## Hf3VC2As2 (P3m1), neutral vanadium antisite on the Hf site (site 2 of 3), 32-atom cell, from the pure elements
PET-OMAD-S (machine-learned potential) results
formation energy E_f: 1.43 eV

## Cd7Se5Te2 (I-4m2), neutral missing Te atom, 28-atom cell, from the pure elements
r²SCAN+rVV10 results
remark: doubtful: it includes the strain energy of another functional's geometry
formation energy E_f: 2.81 eV

## PbBi2Po4 (R-3m), neutral Pb antisite on the Bi site, 28-atom cell, from the pure elements
OFR2 results
remark: doubtful: it includes the strain energy of another functional's geometry
formation energy E_f: 0.05 eV

## Ti3CrC4 (R-3m), neutral missing C atom (next to 3 Cr and 3 Ti), 32-atom cell, from the pure elements
PBEsol results
formation energy E_f: -0.31 eV

## Ti3Fe4Ga (P4/mmm), neutral missing Fe atom (8-fold site), 32-atom cell, from the pure elements
r2SCAN results
remark: doubtful: it includes the strain energy of another functional's geometry
formation energy E_f: 0.54 eV

## In4Al2P3As3 (R3), neutral As vacancy (site 1 of 3), 24-atom cell, from the pure elements
HSE06 results
remark: doubtful: it includes the strain energy of another functional's geometry
formation energy E_f: 2.63 eV

## Ga7AlP8 (Cm), neutral missing P atom (site 1 of 8), 32-atom cell, from the pure elements
PBEsol+D3(BJ) results
remark: doubtful: it includes the strain energy of another functional's geometry
formation energy E_f: 2.57 eV

## In7AsSb6 (I-4m2), neutral Sb interstitial, 28-atom cell, from the pure elements
r²SCAN+SOC results
remark: doubtful: it includes the strain energy of another functional's geometry
formation energy E_f: 2.73 eV

## Pt5Se9Te (P3m1), neutral Se vacancy (site 6 of 9), 60-atom cell, from the pure elements
r²SCAN+D3(BJ) results
formation energy E_f: 2.10 eV

## Zr7TaC4N4 (Pm), neutral O interstitial, 32-atom cell, from the pure elements
MACE-MPA-0 (machine-learned potential) results
formation energy E_f: 0.07 eV

## Rh2PdSi2 (P4/mbm), neutral missing Pd atom, 30-atom cell, from the pure elements
PET-OMAD-S (machine-learned potential) results
formation energy E_f: 1.34 eV

## HfZr2TaSe8 (P2/m), neutral missing Zr atom (site 1 of 2), 24-atom cell, from the pure elements
rev-vdW-DF2 results
remark: doubtful: two programs disagree under rev-vdW-DF2
formation energy E_f: 6.56 eV